formula & symmetry & functional & remark & formation energy [eV/atom] \\
\hline
ordered In0.4Ga0.2Al0.4N & #44 & DFT (PBEsol) & - & -0.64 \\
ordered Ti0.5Hf0.5VN2 & #156 & hybrid DFT (HSE06) & - & -1.31 \\
MgSnO3 & Cmcm & DFT (PBEsol) & - & -2.03 \\
Zr3Ti3Sn2Si & #189 & DFT (PBEsol) & - & -0.68 \\
ordered AuPTe0.5Se1.5 & #1 & PBEsol+D3(BJ) & doubtful: it includes the strain energy of another functional's geometry & 0.09 \\
PbCdSe2 & #160 & rVV10 & - & -0.48 \\
Ca9Te2Se & #12 & DFT (r2SCAN) & - & -0.89 \\
TlAlPAs & R3m & DFT (PBEsol) & - & -0.12 \\
Ag2CdGeS2Te2 & #5 & AM05 & doubtful: it includes the strain energy of another functional's geometry & -0.18 \\
TaNi6Ga & #187 & PET-OMat-S (machine-learned potential) & - & -0.30 \\
K2HfNbO6 & #225 & hybrid DFT (HSE06) & doubtful: it includes the strain energy of another functional's geometry & -2.58 \\
CeAg2Ga & Fm-3m & SevenNet-0 (machine-learned potential) & - & -0.23 \\
WNbSiN & #25 & PET-MAD-S 1.6 (machine-learned potential) & - & -0.31 \\
Ba4Sr6PdPt & C2/m & SOGGA & doubtful: it includes the strain energy of another functional's geometry & -0.20 \\
CdTaN2 & P4/mmm & DFT (PBEsol) & - & -0.12 \\
ordered PdTe0.75Se1.25 & #156 & PET-OMAD-S (machine-learned potential) & - & -0.33 \\
Dy2Ni2Te & #187 & DFT (PBEsol) & - & -0.77 \\
BaFe2SbAs & I4mm & DFT (PBEsol) & - & -0.42 \\
In5AlAs3Bi3 & #156 & r²SCAN+rVV10 & - & -0.16 \\
Y4PbGe7 & #8 & MACE-MPA-0 (machine-learned potential) & - & -0.54 \\
MgSnN2 & #141 & PET-OMat-S (machine-learned potential) & - & -0.29 \\
W3Mn & #65 & SevenNet-l3i5 (machine-learned potential) & doubtful: it relaxed to a cell whose proportions differ from the given one's by over 8% & 0.08 \\
PdPt5Ag2 & #71 & DFT (PBEsol) & - & -0.01 \\
Ta3Nb2Bi & #65 & SevenNet-l3i5 (machine-learned potential) & doubtful: it relaxed to a cell whose proportions differ from the given one's by over 8% & 0.21 \\